Calculated properties

We ran r²SCAN+rVV10 on I-42d SiO2(001) on Pmc21 ScAlN2(010) [wurtzite (10-10)] and found that its work of separation is 1.75 J m⁻² and its dipole potential step across the interface is 2.16 eV. We ran HSE06 on an As-site vacancy (V_As) in rhombohedral SbAsTeSe₂ [R3m] (remark: further charges may be stable) and found that its ε(+1/−3) − Ev is 0.06 eV and its Ec − ε(+1/−3) is 0.42 eV.